Simulation summary

Formula	Space group	Case	Method	Calculated energy band gap [eV]
Co4HfZrSi4	C2/m	(010) surface, 3.7 Å film	DFT-PBE	0.0